## fluorite-type NiSi₂, uniaxial strain ε = +2% along [110]
LDA results
density of states within about 0.2 eV of the Fermi level: 0.296 states/eV per atom
mean Fermi velocity: 6.700 10⁵ m/s

## ScTlF₆ (R-3, No. 148), pressure: 10 GPa
HSE06 results
theoretical band gap: 6.21 eV

## Ni₂La₂GeSi (P-6m2, No. 187)
PBEsol results
formation energy: -0.72 eV/atom

## Li₂Ti (P6/mmm, No. 191), using the TiAg₂ cell parameters
r2SCAN results
density of states within about 0.2 eV of the Fermi level: 0.785 states/eV per atom
mean Fermi velocity: 2.968 10⁵ m/s
Drude plasma energy (mean over directions): 3.540 eV
Drude plasma energy (in the basal plane): 3.179 eV
Drude plasma energy (along c): 4.169 eV
resistivity times mean free path, ρλ (mean over directions): 14.19 10⁻¹⁶ Ω m²

## MgSrSi₃ (I-4m2, No. 119)
PBEsol results
remark: without LO-TO splitting
highest zone-center phonon frequency: 345 cm-1

## AlInMgS₄ (I-4, No. 82)
r2SCAN results
remark: doubtful
hole mass (harmonic mean over directions): 1.684 m_e

## Ba2LaFeO6 (Fm-3m)
SCAN results
remark: not the ground state
largest spin moment on one atom: 2.581 μB

## TaMo5Rh2 (P-4m2)
r2SCAN results
volume: 15.5 Å³/atom

## W4Pt (R-3m)
LDA results
remark: doubtful: it includes the strain energy of another functional's geometry
formation energy: 0.16 eV/atom

## PbHgCu₂Te₄ (I-42m, No. 121)
r2SCAN results
density of states within about 0.2 eV of the Fermi level: 0.238 states/eV per atom

## Pd₂RbCs₃Te₄ (C2, No. 5), pressure: 4 GPa
r2SCAN results
longest distance from Pd to its first shell of neighbours: 2.641 Å
change in volume: -12.42 %

## PbCaTe₂ (R-3m, No. 166)
evGW0@r2SCAN results
theoretical smallest direct gap: 2.309 eV

## LaSe₂ (Immm, No. 71), +0.75% isotropic strain within the (010) plane
vdW-DF3-opt2 results
theoretical smallest direct gap: 1.093 eV

## BiNiLa (P6₃/mmc, No. 194), using the LaNiSb cell parameters
LDA results
net magnetic moment: 0.00 μB/atom

## Ba2Ca2Au4As3P (Cm), at 3 GPa
r2SCAN+SOC results
volume: 23.2 Å³/atom

## FeMnB₂ (Amm2, No. 38), +4.5% isotropic strain within the (001) plane
HISS results
remark: doubtful
energy relative to the unstrained cell: 32.13 meV/atom
mean in-plane stress, positive in tension: 11.92 GPa

## TiHf₂S₃ (P-62c, No. 190)
PBEsol results
formation energy: -1.64 eV/atom

## Cr₃VS₆ (R-3, No. 148)
r2SCAN+rVV10 results
remark: not the ground state
formation energy: -1.19 eV/atom

## Ag3CuCl4 (I-42m), +2.4% biaxial strain in the (100) plane
MACE-MPA-0 (machine-learned potential) results
remark: without LO-TO splitting
highest zone-center phonon frequency: 213 cm-1

## ZnNiCu (Imma)
r2SCAN results
volume: 12.3 Å³/atom

## AgLuMg₂ (F-43m, No. 216)
rev-vdW-DF2 results
volume: 21.6 Å³/atom

## AlW₄Ge (I422, No. 97)
r2SCAN+SOC results
density of states within about 0.2 eV of the Fermi level: 0.602 states/eV per atom

## In₂AlY₆Mg₃ (Immm, No. 71)
AM05 results
remark: doubtful: it includes the strain energy of another functional's geometry
energy of mixing from MgY2Al and MgY2In in the Fm-3m structure: -1.022 meV/atom

## SrC2-II (C2/c)
PBEsol results
theoretical band gap: 2.00 eV